Compound, Space group, System, Theory, Remark, Result
"dissociation of adsorbed Al(CH3)2Cl into adsorbed Al(CH3)2 and Cl on the I-covered, Al-terminated Al3Ta(110) surface (5.7 I nm⁻²)", -, 1.4 nm² cell, optB88-vdW//rev-vdW-DF2, "the same calculation in rev-vdW-DF2 missed its lab check on clean surfaces' barriers; the layer rearranges into a higher form than its reference, and a lower one may exist", barrier height from the adsorbed reactant to the transition state 0.64 eV
wurtzite AlN, P63mc, "Re on Al's site, net spin 2 μB at charge +2 and 1 μB at charge +1", r2SCAN meta-GGA, -, configuration coordinate displacement ΔQ for the +2/+1 transition 2.34 amu^½ Å; maximum atomic displacement between charge states +2 and +1 0.15 Å
cubic indium(III) oxide, -, "pair made of a Sn-for-In substitution and a vacant O site, on the In site with 6 O neighbours at a mean 2.19 Å, net spin 0 μB at charge +3 and 1 μB at charge +2", DD-r2SCAN, one charge is never the lowest (negative U); the pair isn't bound at some charges; the host also self-traps holes; such values missed their lab check, "vertical transition energy for radiative hole capture, initial charge state +2 1.96 eV"
amorphous Ga-Zn oxide (Ga:Zn = 2:1), -, "Ga atom (bonded to 4 O at 1.82 to 1.85 Å), defect-free, quenched sample 8", HSE06 on r2SCAN geometries, such values missed their lab check; a learned potential made the glass, nuclear quadrupole coupling constant C_Q of ⁷¹Ga -8.0 MHz
hexagonal Re (rhenium), #194, "free-standing 2.9 nm thick (0001) film, 13 atomic layers", PBEsol + non-self-consistent spin-orbit coupling on rescaled r2SCAN geometries, a lower magnetic state may have been missed, "g(E_F), electronic density of states per atom at the Fermi level 0.670 states/(eV atom)"
BCl3 on the bare surface of amorphous Al2O3, -, "coverage 0.90 per nm², intact", RPBE-D3//r2SCAN+rVV10, "not checked against measurements; one small patch, and a learned potential made the glass; at best metastable, as a reacted form is lower in r2SCAN+rVV10; a bond of the surface opens", E_ad (negative values indicate attraction to the surface) -1.74 eV
Ti2N, P42/mnm, "Hf migration by the vacancy mechanism, on Ti's site, paired with a vacancy of Ti", PBEsol on r2SCAN geometries, the same calculation in r2SCAN missed its lab check, extrinsic diffusion activation energy (fixed vacancy concentration) 2.23 eV
Co at the coincidence interface of Rh(111) with two sheets of graphene, -, "one solute atom per 0.81 nm², matched at 13:16 surface cells, rotated by 13.9°, graphene strained by -1.6% and -1.6%", rev-vdW-DF2, "the same calculation in r2SCAN missed its lab check; an idealized interface, with no sites tried inside the graphene", Rice-Wang strengthening energy per solute atom (negative if embrittling) with the solute on the graphene fracture surface 4.24 eV
MgZnO2 (Pmc21) with Sb on 12.5% of the Zn sites (2.6×10²¹ cm⁻³), -, "ordered alloy, periodic array of neutral dopants, at the undoped r2SCAN lattice, site symmetry m", r2SCAN meta-GGA, "not checked against measurements; the host is distorted throughout the cell; another form is close in energy, and other methods may prefer it", mean NN distance d_NN of Sb 2.234 Å; distance from Sb to its closest neighboring atom 2.220 Å; longest bond distance from Sb to its first coordination shell 2.240 Å; shift of Sb away from its nominal lattice site 0.33 Å; total magnetization per dopant atom 1 μ_B; average distance from the original host atom to its nearest neighbors before substitution 1.982 Å
"(Na, Nb) co-substituted perovskite BaTiO3 (4 Na on Ba sites and 4 Nb on Ti sites per 8 formula units)", -, "one quasi-random cell, stress-free, space group Cc, pseudocubic axes a ≤ b ≤ c, single domain at 0 K and fixed strain", r2SCAN+rVV10 with PBEsol's Born charges and ε∞, "this method missed its lab check; the cell is polar, so this may be a frozen ferroelectric's response; its force constants are noisier than usual", "ΔP_a at E = 1 MV/cm (softer polarity) 12.61 μC cm⁻²; stored energy density ∫E dP from 0 to 1 MV/cm along a, in the softer sense 7.70 J/cm³"
third saddle point along the reaction path for Zr–O bond rupture by HF in water-solvated Zr(OH)3-OZr(OH)3 (cluster model for ZrO2), -, "6 further explicit waters, etchant at 1 mol/L, a path on which the metal first binds the new group; at this point: 2 H transfers", ωB97M-V/SMD//B3LYP-D4, -, WBI of the Zr–O bond to the leaving group 0.32; central Zr atomic charge (IAO) 1.78 e; q_IAO(leaving O) -0.76 e
gaseous WH(CH3CH(CH3)O)Cp2, -, -, ωB97X-D3(BJ), -, dipole moment 2.42 D
m-hafnia, -, "pair made of a C-for-O substitution and interstitial Li, charge 0, spin 1/2, on the O site with 4 Hf at a mean 2.20 Å, about C1 symmetry, nucleus: O with 4 Hf at 2.15 to 2.22 Å, 2.71 Å from the atom with the most spin", HSE06 hybrid DFT, -, net p-electron spin within the atom's projector augmented-wave sphere 0.015 electrons
wurtzite GaN, P63mc, "Be on Ga's site next to F on N's site, net spin 1 μB at charge 0 and 0 μB at charge -1", DD-r2SCAN, "one charge is never the lowest (negative U); from an extrapolated curve; such barriers missed their lab check, and real ones can be far lower", "E_b,p (classical, CC diagram, q = -1 before capture) 1.06 eV"
antipolar orthorhombic (Pbca) ZrO2 co-doped with 3.12 cat.% Sr and 3.12 cat.% W, -, "stress-free, one quasi-random Zr30SrWO64 cell", r2SCAN+rVV10, -, "effective coordination number of O 3.3; d_mean(O), bond length 2.139 Å"
a Ga vacancy near the interface of pseudomorphic Al0.5Ga0.5N on GaN(0001), -, "4.1 Å into the Al0.5Ga0.5N from interface 1, the Ga face, (0001), of GaN against Al0.5Ga0.5N, at a site bonded to 4 N", HSE06 hybrid DFT, one site in one model; this method missed its lab check, "isotropic hyperfine coupling constant A_iso of the 14N nucleus with the most spin density, charge state -1 15.6 MHz"